First-principles data

Sc$_3$YAlN$_5$ (scandium yttrium aluminum nitride) [I4mm]
functional: RS-DDH
theoretical band gap: 0.91 eV

intermetallic NbAgGa$_2$ [P4/mmm]
functional: SCAN
theoretical band gap: 0.00 eV

Cd$_2$MgS$_2$Te [P3m1], +1.5% biaxial strain parallel to (0001)
functional: DSH
theoretical band gap: 1.57 eV

ordered Mg$_{0.25}$Hg$_{0.75}$S$_{0.5}$Te$_{0.5}$ [Pm]
functional: SG4
theoretical band gap: 0.00 eV

ordered In$_{0.5}$Al$_{1.5}$NAs [P3m1], +1% (11$\bar{2}$0) biaxial strain, out-of-plane dimension fixed
functional: r2SCAN
theoretical band gap: 0.00 eV

intermetallic Nb$_2$IrAl$_3$ [P6$_3$/mmc]
functional: PBEsol+DMFT
theoretical band gap: 0.00 eV

intermetallic Sr$_2$AuAl [R3m], in the Sr$_2$PdAl lattice
functional: HSE06
theoretical band gap: 0.00 eV

α-MoCl3 [C2/m]
functional: rev-vdW-DF2
theoretical band gap: 1.15 eV

Ti2Sn3S7Se3 [P3m1]
functional: r2SCAN+D3(BJ)
theoretical band gap: 0.30 eV

ordered GaP$_{0.2}$As$_{0.8}$ [I$\bar{4}$m2]
functional: HSE06
theoretical band gap: 1.62 eV
expt.: GaP0.2As0.8 (alloy, F-43m): band gap 1.67 eV (polycrystal, 1e+17 carriers per cm³, 300 K, direct, electroreflectance)

ordered MgS$_{0.5}$Se$_{0.25}$Te$_{0.25}$ [I$\bar{4}$2m]
functional: M06-SX
theoretical band gap: 3.20 eV

Ta3C2 [R-3c]
functional: BLYP
theoretical band gap: 0.00 eV

In$_2$ZnGeO$_6$ [R3]
functional: HSE06
theoretical band gap: 3.24 eV

ordered Mg$_{0.25}$Zn$_{0.75}$S$_{0.625}$Se$_{0.375}$ [P3m1]
functional: HSE06
theoretical band gap: 2.80 eV

Sr$_2$SiSe$_5$ [Cm], in the Ba$_2$SiSe$_5$ lattice
functional: HISS
theoretical band gap: 2.38 eV

magnesium indium selenide [I$\bar{4}$]
functional: r2SCAN50
theoretical band gap: 4.60 eV